r²SCAN ΔSCF predicts that a defect pair of the O interstitial and Au at a substitutional site in c-silicon (charge -1, atom: Si with 1 O at 1.62 Å, 2 Si at 2.33 Å and 1 Au at 2.39 Å, 1.6 Å from the defect) (remark: such values missed their lab check; one k-point can split like atoms by about 0.3 eV; the frozen core may make Si's shifts 10 to 20% too large) has an E_B(Si 2p) − E_B(Si 2p, perfect crystal) of 0.52 eV, a Si 2p BE shift due to initial-state effects, relative to the perfect lattice of 0.48 eV and a screening contribution to the Si 2p binding-energy shift with respect to the pristine crystal of 0.04 eV.